Simulation summary

formula; symmetry; case; theory; result
double perovskite Ba2MgWO6; Fm-3m; +1.6% biaxial strain in the (001) plane; DFT-PBEsol; "frequency of the lowest Γ-point optical mode (negative values denote imaginary frequencies) 103.8 1/cm; relative permittivity εr (electronic contribution, averaged over directions) 4.585; static refractive index n(0) averaged over directions 2.141; birefringence Δn (ne − no) -0.006"
ordered Sc0.5Al0.5N; P4/mmm, No. 123; -; DFT-PBEsol; frequency of the lowest Γ-point optical mode (negative values denote imaginary frequencies) 219.9 1/cm
Y2GaN3; I4/mmm, No. 139; -; DFT (r2SCAN); frequency of the lowest Γ-point optical mode (negative values denote imaginary frequencies) -250.2 1/cm
ordered Zr0.75Hf0.25; Pm-3m, No. 221; -; DFT-PBE; frequency of the lowest Γ-point optical mode (negative values denote imaginary frequencies) 98.56 1/cm
Ge; -; isolated sheet; PBE+D3(BJ); frequency of the lowest Γ-point optical mode (negative values denote imaginary frequencies) -137.3 1/cm
Hg2B; P42/mnm, No. 136; -; PET-MAD-S 1.6 (machine-learned potential); frequency of the lowest Γ-point optical mode (negative values denote imaginary frequencies) -168.2 1/cm
W4S2Se3Te3; P3m1; -; rVV10; frequency of the lowest Γ-point optical mode (negative values denote imaginary frequencies) 14.03 1/cm
Li2AuIn; F-43m, No. 216; under 5 GPa; PET-OMAD-S (machine-learned potential); frequency of the lowest Γ-point optical mode (negative values denote imaginary frequencies) 140.9 1/cm
La2YSc3O9; P-3m1, No. 164; -; MACE-MPA-0 (machine-learned potential); frequency of the lowest Γ-point optical mode (negative values denote imaginary frequencies) -260.9 1/cm
NiCuAl2; P4/mmm, No. 123; +2% biaxial (001) strain at constant perpendicular cell length; MACE-MPA-0 (machine-learned potential); frequency of the lowest Γ-point optical mode (negative values denote imaginary frequencies) 117.0 1/cm
Mn2OSe; R-3m, No. 166; -; SevenNet-l3i5 (machine-learned potential); frequency of the lowest Γ-point optical mode (negative values denote imaginary frequencies) 97.85 1/cm
MoW2NbC4; Pmm2, No. 25; -; MACE-MPA-0 (machine-learned potential); frequency of the lowest Γ-point optical mode (negative values denote imaginary frequencies) 138.3 1/cm